First-principles data

* ZnMnSeS (P3m1, no. 156), m/n superlattice, m = 2, n = 2: PBE+D2 calculated bandgap 0.2 eV
* LaGdPt2Bi2 (P-4m2, no. 115), m/n superlattice, m = 1, n = 1: RPBE calculated bandgap 0.0 eV
* Sr2ZrTiO6 (P4/mmm, no. 123), m/n superlattice, m = 1, n = 1: GW (G0W0 from PBE) calculated bandgap 3.5 eV
* GaTe, two-dimensional (2D) nanosheet, bilayer, 0° twist, Te at the hollow site: PBE0@PBE calculated bandgap 2.0 eV